Calculated properties

Pb6CdSTe6 (#160), +1% (0001) biaxial strain, out-of-plane dimension fixed by PET-MAD-S 1.6 (machine-learned potential) → energy relative to the unstrained structure 1.923 meV/atom, ⟨σ∥⟩ (tension positive) 0.903 GPa
TiNb15 (#221), biaxially strained by +1.6% in the (110) plane by PET-OMAD-S (machine-learned potential) → energy relative to the unstrained structure 2.569 meV/atom, ⟨σ∥⟩ (tension positive) 1.516 GPa